DFT results

## Al2GaBSb4 (R3m, #160)
optB86b-vdW results
remark: doubtful: it includes the strain energy of another functional's geometry
heat of formation: 0.1 eV atom⁻¹